First-principles data

Formula & Space group & Theory & Average interband contribution to Im(ε) in the 800–2500 nm range \\
\hline
La2AlSi2 & P4/mbm, no. 127 & DFT (r2SCAN) & 24 \\
C49-TiSi2 & - & DFT (r2SCAN) & 24 \\
ZrIrGa & P-62m, no. 189 & DFT (r2SCAN) & 27 \\
Mg2Ni2Al3 & C2/m & DFT (r2SCAN) & 28 \\
Mn2CoNi & P4/mmm, no. 123 & DFT (r2SCAN) & 29 \\
HfTaCu2Ge4 & P4mm, no. 99 & DFT (r2SCAN) & 32 \\
ordered W0.5Mo0.5B & Pmc21, no. 26 & DFT (r2SCAN) & 51 \\
Hf2MoCo & P4/mmm & DFT (r2SCAN) & 41 \\
BaIr2Ga9 & P6/mmm, no. 191 & DFT (r2SCAN) & 16 \\
YMo2Fe2 & I4/mmm & DFT (r2SCAN) & 36 \\
Ru2RhGa3 & P4/mmm, no. 123 & DFT (r2SCAN) & 16 \\
ErRuGe & Pnma, no. 62 & DFT (r2SCAN) & 26 \\
PdAg2 & C2/m & DFT (r2SCAN) & 15 \\
La3Si3Cl2 & C2/m & r²SCAN+rVV10 & 11 \\
Sc2NiAs & Amm2, no. 38 & DFT (r2SCAN) & 20 \\
HfRuPt2 & P4/mmm, no. 123 & DFT (r2SCAN) & 35 \\